Simulation summary

Compound & Symmetry & Method & Result & lab value \\
\hline
Ca8Si19O40F12 & P1 & PBEsol & density 2.61 g/cm³ & - \\
TeCl2F2 & P-3 & r2SCAN+D4 & density 3.28 g/cm³; decomposition energy ΔEd (compound minus competing phases) 86 meV per atom & - \\
CaYSi4 & P-3m1 & r²SCAN & density 3.31 g/cm³; decomposition energy ΔEd (compound minus competing phases) 91 meV per atom; cohesive energy 4.59 eV/atom; density of states at the Fermi level 0.36 per eV per atom & - \\
HfSi & Cmcm & r²SCAN & density 10.17 g/cm³; decomposition energy ΔEd (compound minus competing phases) -81 meV per atom; cohesive energy 6.37 eV/atom; density of states at the Fermi level 0.22 per eV per atom & HfSi (FeB type, Pnma): density 10.27 g/cm³ \\